At the r2SCAN level, VCoIr (No. 194) shows a magnetization M of 0.0 μB per atom.
According to r2SCAN, Zr2Cu2Ga (No. 71) has a magnetization M of 0.2 μB per atom.